First-principles data

1. LuPd2Ge (Pnma), (101) surface: DFT-r2SCAN (remark: on (101), with the saddle 0.90 eV below the gas) E_a(H2S(g) dissociative adsorption, r2SCAN) 0.00 eV
2. Cu1 Si3 Sr2 (Fmmm), (010) surface plane: DFT-r2SCAN E_surf 1.2 J/m²
3. Cd4MnTeSe4 (I-4): DFT-HSE06 calculated energy band gap 1.8 eV
4. Cd1 Cu2 S2 Sn1 Te2 (C2): DFT-r2SCAN calculated density 5.54 g/cc, decomposition energy ΔE_d (compound minus competing phases) 36 meV per atom, cohesive energy per atom 3.20 eV/atom
5. ThCr2Si2-type LaIr2Si2: DFT-r2SCAN net magnetic moment μ 0.0 Bohr magnetons per atom
6. In2AsP (P-4m2): DFT-HSE06 ΔE_f -0.3 eV/atom
7. Sr5Tl3 (I4/mcm), face: (0 0 1), rich: Sr: r2SCAN+rVV10 surface energy of the most stable (001) termination in the Sr-rich limit 0.39 J/m²
8. MgZn2-type TbOs2: DFT-r2SCAN atomic volume 18 A^3/atom
9. Be4 Mg1 Pt1 (F-43m): DFT-r2SCAN atomic volume 10 A^3/atom
10. O6 Ti2 V1 (P42/mnm), (210) surface plane: DFT-r2SCAN (remark: may be polar) E_surf 0.9 J/m²
11. AlAsO4 (P3121): r2SCAN+rVV10 modulus of elasticity in shear 27 GPa, Young's modulus of elasticity 65 GPa
12. Ba2Y2O5 (C2/m), interstitial B: DFT-r2SCAN volume occupied by a single inserted B atom 21.7 Å³, M_tot(host cell + one B atom) − M_tot(host cell) 0.00 μB
13. B1 F5 Mg1 (C2/c): DD-RSH-CAM calculated DD-RSH-CAM direct–fundamental gap difference E_g,dir − E_g 0.03 eV
14. ZrCuAu (I4mm), (211) surface: DFT-r2SCAN E_surf 1.7 J/m²
15. Ge1 Mg2 N4 Si1 (Pmn21), (010) surface plane: DFT-r2SCAN VBM depth below vacuum 4.5 eV
16. As1 In3 O7 (C2221): DFT-r2SCAN calculated density 7.06 g/cc, decomposition energy ΔE_d (compound minus competing phases) 25 meV per atom, cohesive energy per atom 4.41 eV/atom